- TiZrSr$_2$O$_6$ (Fm$\bar{3}$m, No. 225): DFT (PBE) cell volume per atom 13 A^3/atom
- AlB3N4 (Imm2), at 1.5 GPa: PBE+D3(BJ) (remark: without LO-TO splitting) highest-frequency Γ mode without LO–TO splitting 1531 cm⁻¹
- molybdenum diselenide, nanosheet, +1% in-plane uniaxial strain perpendicular to the shortest lattice vector: DFT (PBEsol) lowest optical-branch frequency at the BZ center (negative for an imaginary mode) 166.8 cm⁻¹
- Al$_2$Sc$_5$N$_7$ (R$\bar{3}$m, No. 166), +1.5% [11$\bar{2}$0] uniaxial strain: PET-OMAD-S+D3(BJ) (machine-learned potential) energy relative to the unstrained structure 2.706 meV/atom, stress along the uniaxial loading direction (positive for tension) 5.753 GPa
- AuHgPbP2 (Cm), -2.4% uniaxial strain along [001]: DFT (PBEsol) near-Fermi-level density of states (DOS, window half-width ≈ 0.2 eV) 0.385 states/eV per atom, energy relative to the unstrained structure -0.566 meV/atom, stress along the uniaxial loading direction (positive for tension) 0.277 GPa
- selenium(IV) oxide (Pmc2$_1$, No. 26): HSE06@PBE theoretical energy gap 5.0 eV
- MgZnO2 (P3m1): rigid-ion Morse (force field) Voigt–Reuss–Hill shear modulus 34.35 GPa, Young's modulus (Voigt–Reuss–Hill average) 94.91 GPa, relative energy vs. the Pmn21 polymorph 1.08 meV/atom
- V$_2$CSi (R$\bar{3}$m, No. 166): DFT-LDA ⟨v$_F$⟩ 2.846 10⁵ m/s
- GaInCu$_2$O$_4$ (C2/m, No. 12): vdW-DF average electron effective mass 0.43 mₑ
- Al$_8$As$_7$Sb (Pm, No. 6), -1.2% [010] uniaxial strain: GFN1-xTB (tight binding) energy relative to the unstrained structure 0.714 meV/atom, stress along the uniaxial loading direction (positive for tension) -0.909 GPa
- Ta$_3$C$_2$Si (P6$_3$/mmc, No. 194), under biaxial strain of -1.5% in the (0001) plane: DFT (r2SCAN) ε$_⊥$ (normal to the (0001) plane) 2.012 %
- magnesium silicon phosphide (Pna2$_1$, No. 33): PET-OMat-S (machine-learned potential) formation energy -0.4 eV per atom
- AlCu$_2$Ni (R$\bar{3}$m, No. 166), +0.75% [0001] uniaxial strain: DFT (PBEsol) near-Fermi-level density of states (DOS, window half-width ≈ 0.2 eV) 0.607 states/eV per atom, ⟨v$_F$⟩ 4.394 10⁵ m/s, energy relative to the unstrained structure 0.455 meV/atom, stress along the uniaxial loading direction (positive for tension) 1.744 GPa
- Mo$_4$S$_7$Se (Pm, No. 6), +2.25% [010] uniaxial strain: GFN1-xTB (tight binding) (remark: doubtful: it relaxed to a cell whose proportions differ from the given one's by over 8%) cell volume per atom 18 A^3/atom
- hexagonal diamond Si (P63/mmc), +4.5% biaxial strain in the (0001) plane, other dimensions held: DFT-LDA (remark: doubtful: the gap is so narrow that the bands may be inverted) harmonic average of the effective mass of holes over crystal directions 0.221 mₑ [experiment: unstrained Si (Fd-3m): hole mass = 0.537 m_e]
- B$_2$NP (Pmm2, No. 25), pressurized to 0.5 GPa: mBJ harmonic average of the effective mass of holes over crystal directions 0.554 mₑ
- TiHfSrPbO$_6$ (F$\bar{4}$3m, No. 216): MACE-MPA-0 (machine-learned potential) formation energy -3.0 eV per atom
- Pd2Ge (P63/mmc): DFT (r2SCAN) near-Fermi-level density of states (DOS, window half-width ≈ 0.2 eV) 0.482 states/eV per atom
- TaZr$_2$TiSe$_8$ (C2/m, No. 12), under biaxial strain of -0.75% in the (100) plane: PBE+D3(BJ) (remark: doubtful: the average over energy may be far from the value at the Fermi level itself, and can even change the other way) near-Fermi-level density of states (DOS, window half-width ≈ 0.4 eV) 0.355 states/eV per atom
- Ge$_7$C (P$\bar{4}$3m, No. 215): GFN1-xTB (tight binding) cell volume per atom 21 A^3/atom
- Cu$_7$AgO$_4$ (P2/m, No. 10): DFT (PBEsol) formation energy -0.4 eV per atom
- FePtPdNi (Pmmm), -3.6% biaxial strain in the (001) plane: DFT (PBE) near-Fermi-level density of states (DOS, window half-width ≈ 0.2 eV) 0.852 states/eV per atom, ⟨v$_F$⟩ 3.025 10⁵ m/s, spin polarization near E$_F$ -60.59 %, largest single-site spin moment (m$_{max}$) 3.126 μB, average in-plane stress (σ$_{xx}$ + σ$_{yy}$)/2 (tensile > 0) -11.58 GPa
- 27R-SiC (R3m), -1.6% uniaxial strain along [1-100]: GFN1-xTB (tight binding) theoretical energy gap 2.2 eV [experiment: unstrained SiC (phase not stated): band gap = 2.3 eV (298 K, one of two polymorphs)]
- CoTi$_2$YH$_6$ (Amm2, No. 38): DFT-LDA formation energy -0.5 eV per atom